Relaxed structures from a DFT study of interstitial Ge near the interface of HfO2/SiO2 on Si0.75Ge0.25(001) strained to Si

They can include metastable forms and reference structures, such as a clean host or a free molecule. Learned potentials proposed many of the starting structures, and made any amorphous part.

A periodic cell (Ge45H8Hf66O260Si200, charge +1, net moment 1 μB), relaxed in HSE06:
579
Lattice="10.8885 10.8885 0 -10.8885 10.8885 0 1.0626 -0.3853 38.1647" pbc="T T T"
O -8.052 13.639 0.105
O 2.816 13.675 0.124
O -2.57 8.118 0.15
Si -1.408 9.249 0.208
Si -6.861 14.744 0.232
Si 4.041 14.749 0.235
O -2.619 19.086 0.173
Si -1.441 20.207 0.194
Si 1.583 1.742 0.335
Si 1.989 7.058 0.292
Si 4.033 9.411 0.283
Si -6.749 9.453 0.32
Si 1.582 12.641 0.34
Si 2.126 18.015 0.264
Si -3.683 6.972 0.408
Si -3.736 17.939 0.387
Si -1.755 3.572 0.5
Si -3.486 12.585 0.537
Si 7.484 12.704 0.494
Si -1.865 14.344 0.537
Ge -0.327 16.653 0.655
Si 0.243 8.128 1.516
Si 0.268 19.097 1.458
Si 3.052 5.5 1.642
Ge 5.544 8.212 1.647
Ge -8.066 10.953 1.566
Ge 2.805 10.956 1.569
Si 8.496 10.964 1.649
Si -5.254 13.644 1.642
Si 5.665 13.665 1.63
Si 3.075 16.409 1.647
Ge -5.285 8.176 1.659
Si -2.385 10.889 1.664
Ge -2.705 16.281 1.721
Ge 0.057 2.755 1.772
Ge -2.59 5.382 1.751
Ge 0.04 13.637 1.785
Si 4.292 12.258 2.949
Ge 1.545 4.209 3.007
Si -1.079 6.777 2.969
Si -9.347 9.524 3.01
Si 1.511 9.514 2.982
Ge -3.868 9.586 3.019
Ge 6.993 9.637 2.964
Si -6.617 12.253 2.985
Ge 1.556 15.101 3.003
Si -1.048 17.668 2.993
Si -3.98 4.089 3.149
Si -6.542 6.798 3.129
Si 4.322 6.795 3.111
Si -1.125 1.296 3.185
Si -1.135 12.151 3.19
Si -3.992 14.921 3.187
Ge -2.518 19.062 4.335
Si -2.548 2.712 4.437
Si 0.191 5.5 4.449
Ge -2.475 8.134 4.377
Si -7.967 8.183 4.394
Si 2.905 8.193 4.379
Si -5.281 10.919 4.398
Si 5.6 10.933 4.394
Ge -7.975 13.624 4.381
Ge 2.935 13.612 4.373
Si -5.238 5.462 4.536
Si 5.639 5.468 4.521
Si -10.639 10.842 4.482
Si 0.258 10.827 4.489
Si -2.529 13.574 4.457
Si 0.214 16.374 4.47
Si 1.58 1.36 5.822
Si -1.162 4.09 5.791
Si 4.252 4.098 5.796
Si -3.848 6.816 5.845
Si 1.559 6.847 5.76
Si -6.606 9.541 5.79
Si -1.146 9.506 5.792
Si 4.279 9.54 5.775
Si -3.921 12.243 5.775
Si 1.587 12.244 5.813
Si 6.973 12.253 5.76
Si -1.153 14.969 5.803
Si 4.259 14.983 5.797
Si -3.847 17.702 5.824
Si 1.573 17.732 5.776
Si -1.144 20.389 5.771
Ge 8.351 10.876 7.133
Si 0.2 2.726 7.171
Si -2.483 5.459 7.191
Ge 2.899 5.477 7.168
Ge 0.183 8.139 7.188
Si -5.232 8.185 7.181
Si 5.657 8.188 7.165
Si -7.93 10.923 7.181
Ge -2.533 10.878 7.15
Si 2.961 10.919 7.178
Ge -5.281 13.603 7.159
Si 0.213 13.605 7.175
Ge 5.612 13.599 7.159
Si -2.482 16.351 7.182
Ge 2.909 16.355 7.178
Ge 0.179 19.026 7.182
Si -1.157 1.355 8.525
Si 4.319 6.81 8.543
Si -1.153 12.246 8.533
Ge -3.894 4.111 8.558
Si 1.538 4.097 8.553
Si -6.57 6.808 8.553
Si -1.167 6.789 8.61
Si -3.884 9.527 8.573
Si 7.006 9.526 8.562
Ge -9.326 9.561 8.555
Ge 1.567 9.56 8.557
Si 4.289 12.249 8.592
Si -6.601 12.252 8.596
Ge -3.895 15.002 8.554
Si 1.54 14.983 8.559
Si -1.168 17.677 8.607
Si 2.941 2.787 9.907
Si 8.356 8.176 9.947
Si -5.202 10.909 9.942
Si 0.143 10.883 9.921
Si 5.688 10.906 9.938
Si 11.028 10.885 9.918
Si 2.945 13.672 9.909
Si 0.205 5.438 9.958
Si -5.262 5.462 9.958
Si 5.625 5.465 9.952
Ge -7.927 8.164 9.962
Si -2.53 8.175 9.951
Ge 2.967 8.164 9.961
Ge -2.53 13.578 9.957
Ge 8.357 13.571 9.957
Si 0.204 16.325 9.958
Si 1.547 1.388 11.132
Si 1.549 12.276 11.135
Si -1.188 4.101 11.287
Si -3.908 6.823 11.288
Si 1.561 6.797 11.331
Si 6.979 6.825 11.285
Si -6.517 9.55 11.291
Si 4.375 9.549 11.291
Si -1.189 14.993 11.29
Si 1.558 17.686 11.332
Si 4.302 4.107 11.36
Si -1.198 9.536 11.357
Si 9.689 9.537 11.354
Si -3.891 12.223 11.403
Si 6.996 12.219 11.403
Si 4.303 14.993 11.363
Ge 0.167 2.647 12.549
Ge -7.936 10.985 12.506
Ge 2.955 10.984 12.507
Ge 0.167 13.537 12.549
Ge -2.562 5.466 12.69
Si 2.974 5.529 12.709
Si 0.203 8.171 12.682
Ge -2.564 16.358 12.69
Si 2.973 16.416 12.709
Si 0.201 19.06 12.682
Ge -5.205 8.183 12.754
Ge 5.685 8.183 12.755
Si -2.556 10.855 12.805
Si 8.332 10.853 12.805
Si -5.234 13.614 12.764
Si 5.655 13.611 12.766
Ge 1.561 4.067 13.883
Si -9.25 9.584 13.871
Si 1.64 9.584 13.871
Ge 1.56 14.956 13.884
Si -1.153 6.84 14.071
Si -6.608 12.213 14.071
Si -1.124 12.196 14.065
Si 4.281 12.212 14.073
Si 9.764 12.194 14.065
Si -1.155 17.731 14.072
Si -6.657 6.909 14.188
Si 4.232 6.909 14.189
Si -3.912 14.987 14.154
Si 6.977 14.985 14.155
Ge -3.857 9.513 14.352
Ge 7.032 9.512 14.354
Si 2.632 2.492 15.232
Si 0.016 5.201 15.224
Si 2.633 13.381 15.232
Si 0.015 16.091 15.224
Si 0.543 0.166 15.296
Si -2.189 2.957 15.315
Si -7.637 8.765 15.348
Si 3.252 8.766 15.349
Si 0.544 11.054 15.295
Si -2.188 13.848 15.313
Si -5.05 5.751 15.45
Si -5.839 10.414 15.39
Si 5.051 10.414 15.392
Si 5.838 5.751 15.451
Si -2.638 7.819 15.631
Si 8.25 7.819 15.633
O 1.558 1.369 15.727
O 1.558 12.258 15.727
O -1.085 4.091 15.776
O -1.086 14.982 15.776
O -3.825 6.736 15.883
O 7.064 6.737 15.886
H 0.777 5.808 16.334
H 0.776 16.7 16.334
O 3.054 3.289 16.577
O -2.73 13.083 16.648
O 3.055 14.177 16.577
O 0.304 10.235 16.697
O 8.16 13.08 16.651
O 0.303 21.124 16.698
O 2.475 8.645 16.818
H -5.597 10.842 16.797
H 5.294 10.842 16.799
O 2.474 19.533 16.817
O 5.121 5.39 16.866
O 5.12 16.281 16.865
O -1.988 8.062 17.12
O -1.988 18.95 17.122
Si 1.277 9.357 17.674
Si 1.277 20.246 17.674
Si 2.584 3.374 18.12
Si 2.585 14.263 18.12
O -4.421 14.423 18.056
O 6.468 14.425 18.05
O 1.065 3.976 18.23
O -0.848 5.907 18.163
Si -3.032 13.598 18.152
Si 7.856 13.598 18.153
O 1.066 14.865 18.23
O -0.847 16.796 18.163
Si 5.311 4.639 18.275
Si 5.311 15.528 18.273
Si -1.097 7.493 18.361
O 0.333 8.246 18.369
Si -1.097 18.381 18.362
O 0.333 19.134 18.369
O -1.668 3.469 18.63
O -1.667 14.357 18.629
O -8.223 12.788 18.744
O 2.666 12.788 18.744
O 3.822 4.21 18.782
Si -0.39 4.483 18.805
O -8.927 10.261 18.826
O 1.962 10.261 18.826
O 3.822 15.098 18.781
Si -0.389 15.371 18.805
O -3.422 12.377 19.108
O 7.46 12.381 19.113
O -4.948 5.562 19.445
O 5.94 5.563 19.446
Si -8.835 11.638 19.678
Si 2.054 11.638 19.678
O -1.871 7.741 19.79
O -1.872 18.628 19.79
O 0.549 1.252 20.042
O 0.55 12.14 20.043
O -4.231 10.069 20.126
O 6.655 10.071 20.128
O -0.179 4.711 20.376
Si -3.365 11.428 20.401
Si 7.521 11.43 20.404
O -0.179 15.599 20.376
O -1.774 11.136 20.607
O 9.113 11.138 20.605
Si -4.518 5.182 20.962
O -7.974 11.46 21.024
O 2.916 11.46 21.024
Si -4.517 16.071 20.962
Si -0.511 1.021 21.212
O -3.078 4.528 21.244
Si -0.509 11.909 21.213
O -3.077 15.417 21.245
Si -1.699 7.981 21.386
Hf -4.9 8.792 21.45
Si -1.699 18.868 21.386
Hf 5.988 8.792 21.452
O -5.624 15.049 21.593
O 5.264 15.048 21.592
O -4.525 6.654 21.661
O 6.364 6.655 21.662
O 3.236 5.759 21.831
O -0.54 8.94 21.777
O -3.832 12.096 21.785
O 7.056 12.095 21.79
O 3.236 16.648 21.829
O -0.54 19.829 21.774
Hf -1.189 4.455 21.986
O -6.743 8.226 22.044
O 4.145 8.227 22.043
Hf -1.188 15.344 21.986
O -0.867 2.405 22.054
O -0.866 13.293 22.054
O -1.582 6.567 22.23
O -3.048 8.551 22.196
O 7.841 8.551 22.197
O -1.581 17.456 22.231
O 2.84 3.148 22.329
O 1.549 7.706 22.31
O 2.841 14.035 22.328
O 1.549 18.595 22.308
Si 3.875 4.369 22.353
Si 3.874 15.257 22.352
O 0.146 0.274 22.492
Si 3.008 7.189 22.532
O 0.148 11.163 22.493
Si 3.007 18.076 22.531
O -5.481 10.254 22.729
O 5.408 10.253 22.734
Hf -7.764 11.923 22.934
Hf 3.124 11.923 22.933
O 0.377 4.803 23.306
Hf 0.692 9.235 23.29
O 0.377 15.691 23.308
Hf 0.691 20.122 23.288
O -8.302 9.957 23.442
O 2.588 9.958 23.444
Hf -3.324 6.629 23.483
Hf -3.323 17.519 23.484
Hf -4.32 11.735 23.675
Hf 6.568 11.734 23.68
O -6.007 12.824 23.726
O 4.88 12.821 23.731
O 1.573 1.819 23.878
O 1.575 12.708 23.88
O 3.83 4.598 24.008
O -4.431 5.004 23.985
O 3.83 15.487 24.007
O -4.43 15.894 23.986
Hf -0.463 1.542 24.106
O -2.046 4.861 24.104
Hf -0.462 12.43 24.107
O -2.045 15.749 24.104
O 3.339 7.209 24.204
O -5.019 7.603 24.206
O 5.87 7.603 24.207
O -2.493 12.87 24.158
O 8.394 12.87 24.159
O 3.338 18.096 24.203
Hf 1.832 3.829 24.332
Hf -6.452 9.19 24.279
Hf 4.436 9.19 24.284
Hf 1.833 14.718 24.333
O 0.563 7.827 24.82
O 0.563 18.714 24.817
Hf -0.474 6.031 24.884
O -2.171 7.436 24.938
O -0.255 10.611 24.893
O 10.629 10.611 24.891
Hf -0.474 16.919 24.885
O -2.172 18.324 24.941
O -4.679 10.154 25.045
Hf 5.03 5.915 25.149
O 6.209 10.152 25.051
Hf 5.03 16.803 25.148
O -7.187 11.222 25.22
O 3.701 11.219 25.229
Hf -3.399 14.493 25.173
Hf 7.488 14.493 25.173
O 0.104 3.063 25.415
O 0.105 13.951 25.417
O 1.364 5.482 25.612
O 1.364 16.37 25.613
O -4.325 12.563 25.681
O 6.563 12.563 25.684
Hf -6.363 13.078 25.858
Hf 4.526 13.075 25.863
O 2.702 3.006 26.048
O 2.702 13.895 26.05
O -5.314 14.894 26.093
O 5.574 14.894 26.093
Hf 2.145 7.314 26.167
O -7.191 8.774 26.179
O 3.698 8.771 26.183
Hf 2.145 18.203 26.165
O -4.2 6.265 26.487
O 6.687 6.267 26.489
O 3.743 6.024 26.668
O -2.287 9.764 26.674
O 8.6 9.762 26.677
O 3.743 16.912 26.668
O -1.112 5.993 26.761
O -1.111 16.882 26.763
Hf -2.595 7.576 26.934
Hf 8.291 7.577 26.938
Hf -0.368 10.424 26.945
Hf 10.518 10.426 26.942
Hf -4.068 10.643 26.902
Hf 6.818 10.64 26.91
O 1.446 0.772 27.013
O 1.272 9.118 27.031
O 1.449 11.659 27.021
O 1.269 20.007 27.026
O -2.913 3.749 27.069
Hf -7.879 10.471 27.059
Hf 3.012 10.468 27.067
O -2.913 14.638 27.069
O -0.969 1.454 27.199
O -0.966 12.341 27.2
Hf 0.927 2.71 27.312
Hf 0.928 13.597 27.313
O -6.209 11.79 27.501
O 4.682 11.787 27.508
O -4.392 8.821 27.708
O 6.498 8.82 27.721
Hf -4.387 4.914 28.053
Hf -4.388 15.804 28.054
O 1.928 6.895 28.224
O -0.921 7.929 28.175
O 1.929 17.783 28.223
O -0.922 18.816 28.178
O -3.638 12.025 28.334
O 7.25 12.023 28.34
O -0.513 3.909 28.359
O -0.512 14.797 28.362
O 2.231 3.781 28.477
Hf -2.025 13.381 28.534
Hf 8.863 13.382 28.534
O 2.231 14.667 28.48
Hf 3.369 5.465 28.648
O -5.991 14.569 28.631
O 4.897 14.567 28.631
Hf 3.369 16.352 28.647
O -2.872 6.169 28.703
O -2.871 17.055 28.706
Hf -0.94 5.855 28.898
Hf -0.939 16.743 28.898
O -5.681 6.395 29.002
O 5.207 6.396 29.005
O -8.128 9.714 29.021
O 2.764 9.708 29.031
O -0.276 10.322 29.027
O 10.612 10.324 29.024
Hf 0.823 8.505 29.131
Hf 0.823 19.396 29.126
Hf -5.302 12.766 29.352
Hf 5.585 12.766 29.356
O 0.911 1.864 29.518
Hf -5.122 8.332 29.532
Hf 5.763 8.33 29.549
O 0.91 12.752 29.524
O -3.601 14.346 29.566
O 7.287 14.346 29.567
O -5.494 10.482 29.797
O 5.393 10.477 29.806
O -7.166 12.394 30.054
O 3.722 12.391 30.061
O 0.164 6.934 30.271
O 0.166 17.822 30.271
Hf 2.347 2.966 30.357
O -1.636 12.748 30.426
O 9.255 12.75 30.426
Hf 2.347 13.852 30.361
O 2.881 5.104 30.533
O -3.512 8.22 30.522
O 7.377 8.213 30.532
O 2.883 15.99 30.534
Hf -7.291 10.367 30.664
Hf 3.599 10.359 30.678
Hf -0.006 11.366 30.738
Hf 10.883 11.369 30.735
O -1.354 4.636 30.916
O -1.352 15.519 30.93
O -6.483 8.478 31.033
O 0.898 9.352 31.041
O 0.901 20.242 31.036
O 4.409 8.477 31.059
O -5.038 13.37 31.403
O 5.85 13.372 31.406
Hf -2.969 14.117 31.549
Hf 7.922 14.117 31.552
O 1.94 0.845 31.756
O 1.059 3.679 31.824
O 1.939 11.727 31.762
O 1.062 14.566 31.833
Si -0.311 4.485 32.127
Si -3.179 8.409 32.087
Si 7.713 8.406 32.096
Si -0.308 15.371 32.14
O 3.509 3.386 32.215
O -3.815 4.913 32.245
O 3.508 14.273 32.221
O -3.821 15.801 32.239
Hf 0.265 7.857 32.293
Hf 0.272 18.743 32.284
O 2.393 7.207 32.42
O -1.724 7.846 32.356
O -1.014 10.978 32.438
O 9.878 10.979 32.437
O 2.399 18.097 32.406
O -1.716 18.737 32.362
O 7.463 9.949 32.481
O -3.431 9.951 32.473
Hf 2.509 5.181 32.608
Hf 2.516 16.073 32.607
Si -6.064 13.483 32.669
Si 4.825 13.48 32.67
O 0.346 5.804 32.773
O -7.67 9.839 32.838
O -3.072 12.595 32.806
O 7.814 12.591 32.801
O 0.352 16.692 32.78
O -4.387 7.586 32.898
O 6.511 7.585 32.913
O 3.211 9.835 32.864
O 4.734 5.95 33.104
Hf 4.052 7.947 33.117
Hf -6.817 7.954 33.077
Si -2.482 11.13 33.082
Si 8.411 11.13 33.083
Si -8.148 11.357 33.14
Si 2.737 11.356 33.148
O -6.644 12.01 33.05
O 4.242 12.007 33.051
O 4.732 16.836 33.092
O -1.113 3.574 33.24
Si -4.51 5.937 33.242
Si 6.381 5.937 33.241
O -1.109 14.466 33.26
O -5.468 14.195 34.012
O 5.421 14.193 34.013
O 0.295 8.7 34.095
O 0.318 19.586 34.089
O 1.918 0.771 34.461
O 1.912 11.668 34.465
O 2.438 5.19 34.574
O 2.457 16.11 34.578
O -3.706 5.846 34.66
O -2.633 10.935 34.706
O 8.264 10.942 34.709
O -3.686 16.724 34.651
Si -0.908 3.419 34.894
Si -0.909 14.299 34.908
O 3.419 7.6 34.98
O 3.447 18.538 34.95
O 0.616 2.868 35.246
O 0.621 13.769 35.269
O -1.268 4.891 35.441
O -1.627 7.448 35.416
O 8.796 13.373 35.434
O -1.593 18.323 35.41
O 3.48 2.518 35.504
Si -0.131 8.119 35.524
O -2.085 13.353 35.452
O 3.483 13.408 35.509
Si -5.786 13.664 35.532
Si 5.108 13.664 35.533
O -1.266 15.766 35.477
Si -0.108 19.015 35.518
Si 1.95 1.937 35.591
Si -2.408 6.047 35.621
Si 2.443 6.438 35.592
Si 1.953 12.83 35.597
Si -2.396 16.936 35.615
Si 2.489 17.376 35.568
Si -3.093 12.102 35.715
Si 7.804 12.115 35.714
O -4.699 12.443 35.664
O 6.193 12.442 35.666
O 0.939 6.968 35.889
O 0.986 17.889 35.911
O -0.077 9.186 36.785
O -5.452 14.645 36.799
O 5.436 14.646 36.799
O -0.089 20.093 36.769
O 2.952 16.822 37.037
O 1.861 1.234 37.051
O 2.846 5.861 37.066
O -3.032 5.977 37.121
O 1.859 12.132 37.058
O -3.037 16.907 37.11
H 5.756 9.596 37.246
O -2.815 11.616 37.227
O 8.105 11.655 37.226
H -5.003 9.682 37.319
H -0.19 3.632 37.354
H -0.358 14.367 37.352
O -6.785 7.985 37.937
O 3.995 7.918 37.986
